Calculated properties

With ωB97M-V/SMD//B3LYP-D4, we obtain for the cleavage of the Al–O bond by H₂SO₄ in water for the Al(OH)₂(H₂O)-OAl(OH)₂(H₂O) cluster model of Al₂O₃ (1 M pre-complexed etchant, +3 explicit H2O, new metal-ligand bond forms first) (remark: this method missed its lab check; in ωB97M-V/SMD it lies below a neighboring minimum, so is no barrier from that side; includes the metal's uptake of water; the metal may hold too few waters; forms with a further bridge, which can be much lower, were left out) a Gibbs free energy of the first transition state (Al-O bond formation) relative to the separated reactants at 25 °C of -36.5 kJ mol⁻¹. Calculations on the breaking of the Ge-Si bond in a cluster model of SiGe, GeH(SiH₃)F-SiH₃, on reaction with OH⁻ in the aqueous phase (plus 3 explicit H2O, etchant conc. 1 M, proceeding associatively) with ωB97M-V/C-PCM//B3LYP-D4 (remark: this method missed its lab check; in ωB97M-V/SMD it lies below a neighboring minimum, so is no barrier from that side) yield a G(TS1) − ΣG(isolated reactants) at 25 °C (Ge–O bond formation and 2 H transfers) of 27.6 kJ mol⁻¹.